DFT results

MACE-MPA-0 (machine-learned potential) gives a (1 0 0)-oriented orthorhombic GdPd₂Si surface (Pnma, orthorhombic) (film 7.3 angstroms in thickness) a surface energy γ of 1.45 J m⁻².
PET-OMAD-S (machine-learned potential) predicts that a (0 0 1)-oriented monoclinic Ti₂Te₃ surface (C2/m, monoclinic) (film 17.3 angstroms in thickness) has a surface energy γ of 0.53 J m⁻².
HSE predicts that a (10-10)-oriented trigonal NiAl₅ surface (P-3m1, trigonal) (film 9.8 angstroms in thickness) (remark: doubtful: it includes the strain energy of another functional's geometry) has a surface energy γ of 1.12 J m⁻².
r²SCAN gives the (110) surface of Rh3Cu7 (C2/m) (14.1 Å film) a surface energy γ of 2.05 J m⁻².